Computed values

211 MAX phase Nb2AlC, substitutional Bi impurity at the Nb site (Bi_Nb), sublattice concentration 1/16 by PBEsol -> electronic density of states near the Fermi level (within about 0.4 eV) 0.400 states/eV per atom
Fr2TlAlF6 (Fm-3m), (110) surface, 6.4 Å film by HISS -> calculated minimum vertical band gap 6.501 eV
NiSnBi (R-3m, rhombohedral), (11-20) face, slab thickness = 4.2 Å by LDA (remark: doubtful) -> electronic density of states near the Fermi level (within about 0.2 eV) 0.408 states/eV per atom
TaMoReSe6 (Cm, monoclinic), two-dimensional crystal, 1L by r²SCAN+D3(BJ) -> calculated Eg 1.1 eV